First-principles data

| Formula | Space group | System | Functional | Result | lab value |
|---|---|---|---|---|---|
| Ga₂S₃ (digallium trisulfide) | Imm2, #44 | (001) biaxial strain, ε = -0.5% | r2SCAN | length of lattice vector a 3.656 Å; lattice parameter b 11.07 Å; c 5.373 Å; density 3.599 g cm⁻³; mean NN distance 2.248 Å; minimum first-shell distance around S 2.201 Å | unstrained Ga2S3 (monoclinic, wurtzite superstructure, Cc): density 3.77 g/cm³ |
| Ni5In | Cmmm | - | LDA | D(E) averaged from about 0.2 eV below to about 0.2 eV above EF 1.507 states/eV per atom; spin polarization near the Fermi level -38.53 %; largest local spin magnetic moment μ_spin 0.246 Bohr magnetons | - |
| ZrTiRu₂N₄ | Pmmm, #47 | - | PBEsol | magnetization M 0.08 μ_B/atom | - |
| AgAlSeTe | Cc, #9 | - | MACE-MPA-0 (machine-learned potential) | cell volume per atom 28.4 A^3/atom | - |
| SrBePH | P3m1 | on the lattice of CaBePH | HSE06+BSE | RI at 589 nm (incl. excitons) 3.240 | - |
| InGaMgO4 | Imma | - | r2SCAN | heat of formation -2.22 eV/atom | - |
| PbSbTe3 | P21/m | - | r²SCAN+rVV10 | lowest zone-centre optic mode frequency (negative when imaginary) 27.72 cm^-1 | - |
| Mg₂Zn₂Se₃Te | Cm, #8 | - | PBEsol | K0 50 GPa | - |